Calculated properties

Compound & Symmetry & Theory & Remark & Onset of direct absorption at 1 per μm [eV] & Theoretical onset above band gap [eV] & Onset of direct absorption at 10 per μm [eV] & Direct absorption at 589 nm [per μm] & Efficiency of an ideal solar cell 0.5 μm thick by direct absorption [%] \\
\hline
SrHo2CuO5 & Pnma & r²SCAN shifted to the HSE06 gap & 4f levels left out & 3.86 & 0.01 & 3.90 & 0.00 & 0.1 \\
NaEr(SO4)2 & P21/m & r²SCAN shifted to the HSE06 gap & 4f levels left out & 7.93 & 0.18 & 8.09 & 0.00 & 0.0 \\
BiPS4 & P21/c & r²SCAN+rVV10 shifted to the HSE06 gap & - & 3.00 & 0.25 & 3.20 & 0.00 & 4.7 \\
Ca2 O4 Sn1 & Cmce & r²SCAN shifted to the HSE06 gap & - & 4.86 & 0.09 & 5.71 & 0.00 & 0.0 \\
LiScOS & P21/c & r²SCAN shifted to the HSE06 gap & - & 4.20 & 0.25 & 4.56 & 0.00 & 0.0 \\
Ce1 Nb1 O4 & C2/c & r²SCAN+U shifted to the HSE06 gap & - & 3.07 & 0.16 & 6.19 & 0.00 & 3.7 \\
As1 Li1 Mo1 O6 & P2$_1$ & r²SCAN shifted to the HSE06 gap & - & 4.50 & 0.44 & 4.80 & 0.00 & 0.0 \\
Bi2 K3 La1 S6 & C2/m & r²SCAN+rVV10 shifted to the HSE06 gap & - & 3.38 & 0.36 & 3.45 & 0.00 & 1.8 \\